First-principles data

LDA gives Gd-substituted wurtzite AlN (16.7% cation-site substitution) (film orientation (0001), -1% biaxial strain, Al40Gd8N48 simulation cell, one quasi-random structure) (remark: not checked against measurements) a longitudinal bulk acoustic wave velocity along the c axis, open circuit of 8.42 km s⁻¹. LDA predicts that Mg and Zr co-doped wurtzite GaN (25% and 25% of cation sites, respectively) (σ = 0, single SQS configuration, Ga24Mg12Zr12N48) (remark: not checked against measurements) has a longitudinal bulk acoustic wave velocity along the c axis, open circuit of 6.50 km s⁻¹. LDA gives Ca and Ti co-doped wurtzite AlN (12.5% and 12.5% of cation sites, respectively) (σ = 0, single SQS configuration, Al36Ca6Ti6N48) a longitudinal bulk acoustic wave velocity along the c axis, open circuit of 9.17 km s⁻¹. r2SCAN+rVV10 predicts that La-substituted wurtzite AlN (16.7% cation-site substitution) (film orientation (0001), +2% biaxial strain, Al40La8N48 simulation cell, one quasi-random structure) (remark: not checked against measurements) has a longitudinal bulk acoustic wave velocity along the c axis, open circuit of 8.56 km s⁻¹.